First-principles data

r2SCAN gives tetragonal Ba2NiPd3Sb4 (P-4m2) a volume-normalized absorption cross section of a small nanosphere in water (400–700 nm) of 25 μm²/μm³ and a volume-normalized absorption cross section of a small nanosphere in water (700–1350 nm) of 8.6 μm²/μm³.

r2SCAN predicts that tetragonal Ba2Au3Al4Sn (P-4m2) has a plasma energy ħω_p of 4.13 eV, a v_F,rms of 5.75 ×10⁵ m/s, a ρ_0λ product of 17.4 ×10⁻¹⁶ Ω m², a ħω_p,min of 2.79 eV, an ω_p,max of 4.66 eV and a resistivity–mean free path product along the best axis of 13.6 ×10⁻¹⁶ Ω m².

r2SCAN predicts that monoclinic K2Np3VO12 (C2/m) has a saturation magnetisation μ_0M_s of 0.076 T.

r2SCAN predicts that tetragonal La2ZnGa10 (I4/mmm) has a plasma energy ħω_p of 4.63 eV, a v_F,rms of 7.70 ×10⁵ m/s, a ρ_0λ product of 20.4 ×10⁻¹⁶ Ω m², a ħω_p,min of 1.86 eV, an ω_p,max of 5.51 eV and a resistivity–mean free path product along the best axis of 14.8 ×10⁻¹⁶ Ω m².